Simulation summary

[r²SCAN on r²SCAN+rVV10 geometries] hydroxylated alpha-phase Al₂O₃ (0001) with 15.3 × 10¹⁴ bridging OH groups per cm², surface O atom (bonded to 2 Al, and to B of the adsorbate; 0.1 Å below the adsorbate-free surface's top heavy atom; one of 2 alike) beside the adsorbed product of the step O-H* + O-BCl2* → (O)2BCl* + HCl (earlier: BCl3 binds at O-H and loses Cl as HCl), surface coverage 0.73 nm⁻² (remark: the product may have lower forms): Bader charge of O (ground state) = -1.65 e, Bader charge of O (with the core hole, counting its charge) = -0.94 e
[r²SCAN on r²SCAN+rVV10 geometries] hydroxylated monoclinic ZrO2(-111), with 4.5 bridging OH per nm², O atom (in C3H9NOZr; bonded to H and Zr, and to Zr of the surface) of the adsorbed product of the step (O)2Zr(NEtMe)2* + H2O → (O)2Zr(NEtMe)(OH)* + HNEtMe (earlier: Zr(NEtMe)4 binds at O-H and loses NEtMe as HNEtMe, then the grafted group loses NEtMe as HNEtMe to another O-H), coverage 0.75 per nm² (remark: the product may have lower forms): Bader charge of O (ground state) = -1.30 e, Bader charge of O (with the core hole, counting its charge) = -0.81 e, adsorbate's gain of Bader electrons with the core hole (which overstates the charge transfer) = 0.24
[r2SCAN] monoclinic HfO2 in P21/c, interstitial W, charge 0 (remark: the ground state's spin is unsure): Bader charge of O (mean over 2 atoms 2.1 Å from the defect's centre) = -1.27 e, Bader charge of O (mean over 3 atoms 2.2 Å from the defect's centre) = -1.32 e, Bader charge of O (one atom 2.3 Å from the defect's centre) = -1.32 e, Bader charge of Hf (mean over 2 atoms 2.6 Å from the defect's centre) = 2.38 e, Bader charge of Hf (one atom 2.8 Å from the defect's centre, the lower in value of 2 sorts there) = 2.45 e, Bader charge of Hf (one atom 2.8 Å from the defect's centre, the higher in value of 2 sorts there) = 2.52 e
[r²SCAN on r²SCAN+rVV10 geometries] low-cristobalite SiO₂ (101) facet terminated by single silanols at 4.9/nm², O atom (in C6H18N3O3Zr; bonded to O and C; accepting an H bond from O) of the adsorbed product of the step O-Zr(NMe2)3* + O3 → O-Zr(NMe2)2(NMeCH2-OOOH)* (earlier: Zr(NMe2)4 binds at O-H and loses NMe2 as HNMe2), surface coverage 0.61 nm⁻² (remark: the product may have lower forms): Bader charge of O (ground state) = -0.58 e
[r²SCAN on r²SCAN+rVV10 geometries] (0001) face of wurtzite-structure ZnO after hydroxylation, carrying 5.6 OH bridges per nm², surface O atom (bonded to Zn, and to C of the adsorbate; accepting an H bond from O; 0.6 Å above the adsorbate-free surface's top heavy atom) beside intact adsorbed CO, surface coverage 0.92 nm⁻² (remark: the slab has an unscreened polarization field; a bond of the surface opens): Bader charge of O (ground state) = -1.25 e, Bader charge of O (with the core hole, counting its charge) = -0.75 e
[r²SCAN on r²SCAN+rVV10 geometries] clean Pt(111), O atom (in C12H9Co2O6; bonded to C; O-C 1.14 Å; one of 2 alike) of reacted dicobalt hexacarbonyl tert-butylacetylene (split into C12H9Co2O6 (on Pt) and H (on Pt)), surface coverage 0.94 nm⁻² (remark: other products may be lower): Bader charge of O (ground state) = -1.11 e
[r²SCAN on r²SCAN+rVV10 geometries] SH/H-terminated Ge(100)-(2×1) (one of each per dimer, all SH on the same side of the dimer row), O atom (in ClMoO2; bonded to Mo; one of 2 alike) of the adsorbed product of the step S-H* + MoO2Cl2 → S-MoO2Cl* + HCl, surface coverage 0.78 nm⁻² (remark: the product may have lower forms): Bader charge of O (ground state) = -0.88 e
[r²SCAN on r²SCAN+rVV10 geometries] hydroxylated bixbyite In2O3(111), with 3.4 bridging OH per nm², surface O atom (bonded to 2 H and In; donating an H bond to Cl, donating an H bond to O; 0.6 Å above the adsorbate-free surface's top heavy atom) beside reacted HCl (split into Cl (on In) and H (on O)), coverage 0.56 per nm² (remark: other products may be lower): Bader charge of O (ground state) = -1.30 e, Bader charge of O (with the core hole, counting its charge) = -0.88 e